First-principles data

harmonic transition-state theory on rev-vdW-DF2 gives the reaction RhCp(CO)2* → Rh(CO)2* + (Cp)* on Rh(211) precovered with 1.7 (Cp) per nm² (1.78 nm² cell) (remark: this method missed its lab check on clean surfaces' barriers; the layer rearranges into a higher form than its reference, and a lower one may exist; an adsorbate's ring lies on the surface, and has nearly left its metal; the search may have missed a lower arrangement of the layer; may be too fast, as any rise to the separated fragments isn't counted) a decadic logarithm of the forward rate coefficient in s⁻¹ at 200 °C of 8.4, a decadic logarithm of the forward rate coefficient in s⁻¹ at 300 °C of 9.4 and a decadic logarithm of the forward rate coefficient in s⁻¹ at 400 °C of 10.0.